Relaxed structures from a DFT study of Al on Ga's site next to interstitial Be in GaN (P63mc)

They can include metastable forms, forms that only their symmetry keeps from distorting, and reference structures, such as a clean host or a free molecule. Many lattices were held, and may come from another functional. Learned potentials proposed many of the starting structures, and made any amorphous part.

A supercell with the defect (1 Al, 1 Be, 35 Ga and 36 N atoms, charge +2), relaxed in r2SCAN:
73
Lattice="-7.9599 2.7574 5.1846 7.9599 -2.7574 5.1846 4.7759 8.2721 5.1846" pbc="T T T"
N 0.019 1.829 1.939
Ga -1.578 0.913 2.589
Ga 1.591 0.923 2.621
Be -4.79 2.773 4.294
N 4.793 0.92 4.55
N -3.331 3.551 4.547
N -0.034 3.666 4.536
N 6.411 -1.853 4.551
N -1.587 0.923 4.554
N 1.6 0.918 4.56
N 3.162 3.678 4.563
Ga 4.802 -0.926 5.168
Ga 0.013 1.837 5.18
Ga 3.193 1.839 5.171
Ga 6.389 1.843 5.174
Ga -1.609 4.584 5.177
Ga 1.566 4.596 5.188
Ga 4.754 4.568 5.196
Ga 3.147 7.339 5.195
Al -3.048 1.76 5.281
N 4.792 -0.924 7.123
N -3.163 1.827 7.129
N -0.008 1.845 7.139
N 3.192 1.84 7.133
N 6.385 1.847 7.134
N -1.609 4.587 7.119
N 1.583 4.598 7.137
N 4.771 4.596 7.142
N 7.955 4.618 7.12
N -0.009 7.338 7.137
N 3.181 7.351 7.144
N -4.774 4.615 7.195
N 6.355 7.344 7.196
Ga 1.574 0.935 7.685
Ga 4.808 0.93 7.691
Ga 0.011 9.164 7.69
Ga -1.576 0.903 7.797
Ga 7.972 0.918 7.768
Ga -3.175 3.668 7.792
Ga -0.002 3.686 7.769
Ga 3.177 3.685 7.765
Ga 6.366 3.69 7.768
Ga 9.546 3.686 7.773
Ga -1.607 6.429 7.771
Ga 1.591 6.434 7.774
Ga 4.749 6.419 7.813
Ga 7.974 6.434 7.795
Ga -4.782 6.471 7.813
N 1.739 0.839 9.713
N 0.022 3.664 9.724
N 3.175 3.742 9.722
N 6.34 3.652 9.722
N 9.53 3.672 9.724
N 4.779 6.441 9.747
N 7.975 6.425 9.738
N -1.584 6.457 9.725
N 1.579 6.483 9.726
N -3.229 9.16 9.726
N 0.041 9.386 9.731
Ga 0.022 1.834 10.366
Ga 1.573 4.645 10.374
Ga 4.785 4.62 10.382
Ga 7.944 4.577 10.36
Ga 3.195 7.349 10.382
Ga 6.378 7.349 10.358
Ga -0.006 7.38 10.364
Ga 3.186 2.03 10.495
Ga -1.748 10.016 10.496
N 1.589 4.606 12.321
N 4.771 4.596 12.327
N 6.372 7.349 12.319
N 3.186 7.351 12.328
Ga 4.774 6.431 12.955

A supercell with the defect (1 Al, 1 Be, 35 Ga and 36 N atoms, charge +2), relaxed in HSE06:
73
Lattice="-7.9599 2.7574 5.1846 7.9599 -2.7574 5.1846 4.7759 8.2721 5.1846" pbc="T T T"
N 0.018 1.829 1.94
Ga -1.58 0.913 2.589
Ga 1.591 0.923 2.619
Be -4.787 2.771 4.293
N 4.793 0.92 4.549
N -3.331 3.554 4.546
N -0.033 3.667 4.537
N 6.41 -1.853 4.551
N -1.585 0.921 4.555
N 1.599 0.919 4.56
N 3.164 3.678 4.563
Ga 4.8 -0.926 5.165
Ga 0.013 1.837 5.181
Ga 3.192 1.839 5.168
Ga 6.387 1.843 5.173
Ga -1.602 4.587 5.179
Ga 1.569 4.596 5.188
Ga 4.754 4.569 5.196
Ga 3.148 7.339 5.194
Al -3.048 1.761 5.282
N 4.791 -0.924 7.122
N -3.164 1.828 7.133
N -0.005 1.844 7.14
N 3.192 1.84 7.132
N 6.383 1.846 7.134
N -1.608 4.587 7.12
N 1.584 4.598 7.139
N 4.771 4.595 7.143
N 7.954 4.617 7.121
N -0.009 7.341 7.138
N 3.18 7.351 7.144
N -4.774 4.616 7.193
N 6.354 7.345 7.195
Ga 1.576 0.934 7.681
Ga 4.806 0.928 7.686
Ga 0.01 9.167 7.686
Ga -1.575 0.902 7.795
Ga 7.972 0.918 7.768
Ga -3.175 3.67 7.79
Ga -0.001 3.685 7.769
Ga 3.177 3.684 7.765
Ga 6.364 3.688 7.768
Ga 9.547 3.685 7.773
Ga -1.606 6.431 7.771
Ga 1.59 6.434 7.773
Ga 4.749 6.419 7.812
Ga 7.971 6.433 7.793
Ga -4.782 6.471 7.813
N 1.74 0.839 9.714
N 0.022 3.665 9.725
N 3.176 3.738 9.725
N 6.341 3.653 9.724
N 9.531 3.672 9.725
N 4.778 6.44 9.747
N 7.973 6.426 9.737
N -1.584 6.458 9.727
N 1.579 6.481 9.727
N -3.226 9.163 9.729
N 0.038 9.386 9.731
Ga 0.016 1.837 10.368
Ga 1.574 4.642 10.374
Ga 4.785 4.62 10.381
Ga 7.945 4.578 10.359
Ga 3.194 7.348 10.381
Ga 6.376 7.349 10.355
Ga -0.005 7.373 10.367
Ga 3.186 2.027 10.495
Ga -1.747 10.019 10.496
N 1.589 4.606 12.322
N 4.772 4.596 12.329
N 6.372 7.35 12.319
N 3.186 7.351 12.329
Ga 4.774 6.431 12.956

A supercell with the defect (1 Al, 1 Be, 35 Ga and 36 N atoms, charge +2), relaxed in PBEsol:
73
Lattice="-7.9599 2.7574 5.1846 7.9599 -2.7574 5.1846 4.7759 8.2721 5.1846" pbc="T T T"
N 0.019 1.829 1.94
Ga -1.578 0.912 2.589
Ga 1.591 0.924 2.62
Be -4.791 2.774 4.271
N -3.327 3.558 4.545
N -0.032 3.666 4.536
N 6.409 -1.853 4.552
N -1.578 0.917 4.551
N 1.601 0.918 4.559
N 4.793 0.921 4.551
N 3.163 3.679 4.563
Ga 4.801 -0.927 5.167
Ga 0.015 1.836 5.18
Ga 3.193 1.839 5.17
Ga 6.387 1.843 5.175
Ga -1.606 4.585 5.178
Ga 1.567 4.596 5.189
Ga 4.754 4.568 5.197
Ga 3.147 7.339 5.195
Al -3.046 1.759 5.283
N 4.792 -0.924 7.123
N -3.164 1.828 7.139
N -0.008 1.845 7.138
N 3.192 1.842 7.132
N 6.385 1.847 7.134
N -1.608 4.587 7.12
N 1.583 4.598 7.138
N 4.771 4.595 7.142
N 7.955 4.618 7.121
N -0.009 7.339 7.137
N 3.181 7.35 7.144
N -4.774 4.616 7.195
N 6.355 7.345 7.197
Ga 1.573 0.936 7.682
Ga 4.808 0.93 7.688
Ga 0.01 9.165 7.688
Ga -1.575 0.902 7.798
Ga 7.972 0.918 7.768
Ga -3.175 3.671 7.793
Ga -0.002 3.686 7.77
Ga 3.177 3.686 7.766
Ga 6.366 3.689 7.769
Ga 9.547 3.686 7.774
Ga -1.606 6.43 7.772
Ga 1.591 6.434 7.775
Ga 4.75 6.419 7.813
Ga 7.972 6.433 7.796
Ga -4.782 6.472 7.813
N 1.731 0.844 9.713
N 0.021 3.665 9.724
N 3.175 3.742 9.722
N 6.341 3.653 9.723
N 9.531 3.672 9.724
N 4.779 6.439 9.747
N 7.973 6.425 9.739
N -1.585 6.457 9.726
N 1.58 6.481 9.726
N -3.229 9.161 9.726
N 0.037 9.38 9.729
Ga 0.019 1.836 10.368
Ga 1.573 4.643 10.375
Ga 4.785 4.618 10.382
Ga 7.945 4.577 10.361
Ga 3.195 7.346 10.382
Ga 6.376 7.349 10.357
Ga -0.006 7.377 10.366
Ga 3.185 2.028 10.495
Ga -1.747 10.019 10.496
N 1.589 4.606 12.321
N 4.772 4.596 12.328
N 6.371 7.349 12.319
N 3.186 7.351 12.328
Ga 4.774 6.431 12.957

A supercell with the defect (1 Al, 1 Be, 35 Ga and 36 N atoms, charge +2), relaxed in RPBE:
73
Lattice="-7.9599 2.7574 5.1846 7.9599 -2.7574 5.1846 4.7759 8.2721 5.1846" pbc="T T T"
N 0.019 1.828 1.939
Ga -1.578 0.913 2.59
Ga 1.591 0.924 2.621
Be -4.79 2.773 4.272
N -3.326 3.551 4.55
N -0.035 3.666 4.535
N 6.412 -1.854 4.551
N -1.588 0.923 4.553
N 1.599 0.918 4.562
N 4.794 0.92 4.55
N 3.161 3.677 4.565
Ga 4.803 -0.927 5.168
Ga 0.012 1.837 5.181
Ga 3.194 1.838 5.171
Ga 6.389 1.844 5.174
Ga -1.612 4.582 5.175
Ga 1.564 4.596 5.188
Ga 4.754 4.567 5.197
Ga 3.146 7.338 5.195
Al -3.049 1.761 5.281
N 4.793 -0.924 7.124
N -3.164 1.828 7.129
N -0.01 1.846 7.14
N 3.194 1.84 7.135
N 6.386 1.848 7.134
N -1.609 4.587 7.118
N 1.583 4.598 7.137
N 4.771 4.596 7.142
N 7.955 4.619 7.119
N -0.01 7.337 7.138
N 3.182 7.351 7.144
N -4.773 4.615 7.198
N 6.356 7.345 7.2
Ga 1.573 0.936 7.683
Ga 4.81 0.93 7.691
Ga 0.012 9.164 7.691
Ga -1.577 0.902 7.796
Ga 7.973 0.916 7.767
Ga -3.175 3.668 7.791
Ga -0.003 3.687 7.77
Ga 3.177 3.685 7.764
Ga 6.367 3.69 7.768
Ga 9.546 3.686 7.772
Ga -1.607 6.428 7.771
Ga 1.592 6.433 7.774
Ga 4.749 6.419 7.814
Ga 7.975 6.434 7.795
Ga -4.782 6.472 7.815
N 1.734 0.842 9.714
N 0.023 3.664 9.723
N 3.175 3.744 9.72
N 6.339 3.651 9.722
N 9.529 3.671 9.723
N 4.779 6.441 9.748
N 7.975 6.425 9.739
N -1.584 6.458 9.725
N 1.579 6.484 9.725
N -3.229 9.16 9.724
N 0.044 9.382 9.733
Ga 0.024 1.833 10.365
Ga 1.572 4.646 10.374
Ga 4.785 4.62 10.382
Ga 7.943 4.576 10.36
Ga 3.193 7.35 10.382
Ga 6.379 7.349 10.358
Ga -0.006 7.384 10.362
Ga 3.186 2.031 10.497
Ga -1.748 10.017 10.498
N 1.59 4.606 12.32
N 4.771 4.596 12.328
N 6.372 7.349 12.321
N 3.186 7.351 12.328
Ga 4.775 6.431 12.955
